HSE06-D3(BJ)//r²SCAN+rVV10 gives the reaction O-H* + SiCl4 → O-SiCl3* + HCl (first ligand exchange) on α-cristobalite SiO2(101) with 4.9 Q3 silanols (single Si-OH) per nm² (periodic surface cell, 1.63 nm²) (remark: r2SCAN+rVV10 missed its lab check on barriers) an E_a (relative to the adsorbed state) of 0.87 eV, an E_TS − E(separated reactants) of 0.38 eV, a reverse activation barrier measured from the adsorbed final state of 1.40 eV and an overall reaction barrier, maximum energy rise from any state to a subsequent state, including product desorption of 0.87 eV. r2SCAN gives an O atom (bonded to 1 In, 1 Ga and 2 Zn; 2.65 Å from the defect) at an O vacancy (charge 0; the missing O was bonded to 1 In, 1 Ga and 2 Zn; nearest metals In at 1.7 Å, Ga at 1.7 Å, Zn at 2.4 Å, Zn at 2.8 Å and In at 3.6 Å) in glassy InGaZnO4 (remark: such values missed their lab check; a learned potential made the glass; the sign means little, as η is near 1) a NQCC C_Q for ¹⁷O of -2.93 MHz and an electric-field-gradient (EFG) asymmetry η of 0.99.